First-principles data

formula	symmetry	system	functional	remark	result
SiBr₂CH₃* → CH₃* + SiBr₂* on the Si-terminated TiSi(210) surface (b < c < a)	-	-	harmonic transition-state theory on r2SCAN+rVV10//rev-vdW-DF2	the same calculation in rev-vdW-DF2 missed its lab check on barriers	log10 of the forward rate coefficient in s⁻¹ at 200 °C -2.8; log10 of the forward rate coefficient in s⁻¹ at 300 °C 0.0; log10 of the forward rate coefficient in s⁻¹ at 400 °C 1.9; log₁₀(k_−1/s⁻¹), reverse step, per site with θ = 1 for each reacting adsorbate, T = 300 °C 6.7
beta-Si3N4	P63/m	Zr on Si's site, neutral, 1e20 defects/cm³	HSE06 (partly with r2SCAN force constants) + T-matrix and Boltzmann transport	the same calculation in r2SCAN missed its lab check; may not be converged in the phonon mesh; this method makes the pure crystal's conductivity far too high	lattice thermal conductivity perpendicular to the c axis at room temperature 53.4 W m-1 K-1; κ_L ∥ c at room temperature 96.5 W m-1 K-1
a-SiBCN containing 8 at.% H (Si₂₈B₂₄N₅₄C₈H₁₀ cell)	-	reaction B-N + NH3 → B-NH2 + H-N of one molecule with one B-N bond, for cleavage of one typical 1.58 Å bond between the B under attack (bound to 3 N) and the departing N (bound to 3 B and 1 Si, at 103°, 106° and 136° to that bond)	transition-state theory on r2SCAN+rVV10	not checked against measurements; the glass is a bond-switching model; other bonds change too; this glass's gap and easiest reactions may be those of defects; includes the molecule's move from another atom, where it may react more easily; no tunnelling or back reaction	log₁₀ of the elementary-step rate constant in s⁻¹ once the molecule has reached the bond, at 400 °C -2.5; log₁₀ of the elementary-step rate constant in s⁻¹ once the molecule has reached the bond, at 900 °C 4.1
monoclinic HfO2	P21/c	vacancy of O next to a vacancy of O, charge -1, spin 1/2, on the O site with 4 Hf at a mean 2.20 Å and the O site with 4 Hf at a mean 2.20 Å, about Ci symmetry, nucleus: Hf with 5 O at 2.05 to 2.25 Å, with the most spin, mean of 2 alike	PBEsol on HSE06 geometries	hardly checked against measurements for such a metal; the orbital term is left out, and may be large; the isotropic part lacks core polarization	Hf-177 isotropic HFCC 12.6 MHz; ¹⁷⁷Hf anisotropic hyperfine parameter b (A∥ = a + 2b) -6.17 MHz
anatase TiO2	I41/amd	P on Ti's site	DD-RSH-CAM	this method missed its lab check on levels	emission linewidth at room temperature for hole capture by the 0 charge state 0.69 eV
β-Ga₂O₃	No. 12	complex formed by an oxygen self-interstitial and an aluminum dopant on a gallium site, charge-state-specific ground-state geometry	DD-r2SCAN	not checked against measurements	lowest eigenvalue of the elastic dipole tensor in charge state 0 (positive for lattice expansion) 1.0 eV; middle principal value of the elastic dipole tensor P_ij at q = 0 (positive = expands the crystal) 5.9 eV; maximum eigenvalue of the elastic dipole tensor P_ij for q = 0 (positive = expansive) 12.6 eV
an O vacancy with added 2 F near the interface of amorphous HfO2 on amorphous InGaZn4O7	-	0.9 Å into the amorphous InGaZn4O7 from interface 2	HSE	one site in one model; not checked against measurements	−ΔE for the capture of 2 free F atoms, with q = 0 before and after capture 9.22 eV; passivation energy gain relative to 2 free F atoms (positive = bound), for the Fermi level at E_C in a-InGaZn₄O₇ 9.22 eV
vacancy of Pb paired with a vacancy of O at the 180° domain wall on (100) in tetragonal PbTiO3	-	coherently strained to SrTiO₃ in the ab plane, complex in the 0 charge state occupying (0, 0, 0) and (-0.5, 0, -0.5) of the nonpolar parent structure, one every 65 Å² of wall, wall moves with no bowing or kinks allowed	LDA on r2SCAN+rVV10 geometries	not checked against measurements; may not be converged with the cell's length	E_b (wall step through the defect, easier direction) 0.294 eV; barrier to the wall stepping through the defect in the less favourable direction 0.688 eV; overall activation energy for the domain wall to cross the defect, easier direction 0.644 eV; overall barrier to wall passage through the defect, higher-barrier direction 1.113 eV; E_b of the pristine domain wall (same wall area) 0.360 eV